Simulation summary

Formula & Symmetry & experiment & Theory & Remark & ΔH_f [eV atom⁻¹] \\
\hline
NiAgRu2 & P4mm & - & SevenNet-0 (machine-learned potential) & - & 0.24 \\
TiSn3S6Se2 & Cm & - & PET-MAD-S 1.6+D3(BJ) (machine-learned potential) & - & -0.78 \\
GaAl4P4As & R3m & - & DFT-PBEsol & - & -0.51 \\
Ta4NiAl11 & C222 & - & MACE-MPA-0 (machine-learned potential) & - & -0.32 \\
Li2PbTa2O7 & I4/mmm & - & DFT (LDA) & doubtful: it includes the strain energy of another functional's geometry & -2.75 \\
Cd2AsCl & R-3m & - & PBEsol+D3 & doubtful: it includes the strain energy of another functional's geometry & -0.33 \\
PtPdNi2Ge4 & Pm & - & MACE-MPA-0 (machine-learned potential) & - & -0.38 \\
SiSn & F-43m & - & optB88-vdW & - & 0.15 \\
Pb2CGe & P3m1 & - & DFT (LDA) & doubtful: it includes the strain energy of another functional's geometry & 1.09 \\
TiNb2Si6 & C222 & - & DFT-PBEsol & - & -0.67 \\
Zn2SSe & P63mc & - & PET-OMAD-S (machine-learned potential) & - & -0.74 \\
SiPCl & Ima2 & - & PBE+D3(BJ) & - & -0.16 \\
RbCr2O6 & Fd-3m & - & DFT (LDA) & - & -1.97 \\
K2TlIn & F-43m & - & AM05 & - & -0.04 \\
InAlAsN & Pmm2 & - & PBE+D3 & - & -0.30 \\
Pb2ZrTiO6 & P4mm & - & SevenNet-l3i5 (machine-learned potential) & - & -2.38 \\
In2GaAl3As6 & Cm & - & DFT (LDA) & - & -0.36 \\
BaZrO3 & P63/mmc & BaZrO3 (Pm-3m): formation enthalpy -1779.5 kJ/mol (298 K) & MACE-MPA-0 (machine-learned potential) & - & -3.03 \\
MgCdZn2O4 & P1 & - & DFT-PBE & doubtful: it relaxed to a cell whose proportions differ from the given one's by over 8% & -1.60 \\
NaCrW2O8 & P2/c & - & PBE+U & - & -2.26 \\
Mo3Ge2Si4 & Fmm2 & - & MACE-MPA-0 (machine-learned potential) & - & -0.37 \\
GeBi3SbTe7 & P3m1 & - & rVV10 & - & -0.18 \\
Ti6PtPd & P4/mmm & - & SevenNet-0 (machine-learned potential) & - & -0.47 \\
Sr2TiPbO6 & Fm-3m & - & DFT-PBE & - & -2.37 \\